Simulation summary

Q: What does r²SCAN + Boltzmann transport with a constant mean free path give for Cu₆BaAs₂ (P4/mmm) (r2SCAN structure) (remark: this method missed its lab check)?
A: The apparent Hall density at T = 295 K based on the magnitude of the average RH is 1.88 ×10²² cm⁻³ and the Hall mobility at 295 K normalized to a 1 nm mean free path is 1.93 cm²/Vs.

Q: What does r2SCAN give for transgranular (lattice) diffusion of Pd in fcc Au (remark: this method missed its lab check)?
A: The overall diffusion activation energy (migration plus any defect formation) is 1.38 eV.